(112)-oriented CoNi$_3$Si$_8$ surface (space group I4/mmm), without spin polarization by r²SCAN → work function 4.8 eV